Simulation summary

r2SCAN-D4//ωB97X-D3(BJ) gives the gas-phase reaction WF6 + SiH(OSiH3)3 → W(Si(OSiH3)3)F5 + HF (second reactant: a molecular model of a hydride; surface modeled: silica) (remark: not checked against measurements) a ΔH_rxn at 298 K of 168.8 kJ mol⁻¹.
RPBE//rev-vdW-DF2 gives the reaction 7/6 Al(CH3)3(g) + TiI4(g) → TiAl(s) + 1/6 AlI3(g) + 7/2 CH3I(g) (remark: this method missed its lab check, putting depositions too far uphill) a reaction energy (electronic) of 3.24 eV, a Gibbs reaction energy at 200 °C, all gases at 1 bar each of 2.64 eV, a Gibbs reaction energy at 300 °C, all gases at 1 bar each of 2.51 eV and a Gibbs reaction energy at 400 °C, all gases at 1 bar each of 2.39 eV.
r2SCAN+rVV10 gives Hf0.5Zr0.5O2 with the monoclinic P21/c structure, Nd acceptors on 18.8% of the cation sublattice, O-site vacancies (4.69%) providing charge compensation (stress-free, one quasi-random Hf13Zr13Nd6O61 cell) (remark: a more distorted form of the stress-free monoclinic phase is lower) an ε_r^S (static, mean) of 18.9, a smallest principal static relative permittivity, strain-clamped of 16.7, an intermediate principal low-frequency dielectric constant at constant strain, ionic plus electronic of 19.4 and a largest principal static dielectric constant at fixed strain of 20.7.
r2SCAN+rVV10 predicts that the band of the bend of H bonded to two Si (one mode per cell) at the reacting site after the step SiH2Cl* → SiH* + HCl(g) (at two bonded surface atoms (Ge-SiH2Cl and Ge-H)) on otherwise H-covered Si(110) (1.3 nm² cell) (remark: the product may have lower forms) has a vibrational frequency in the harmonic approximation of 679 1/cm and a harmonic frequency with H replaced by D of 489 1/cm.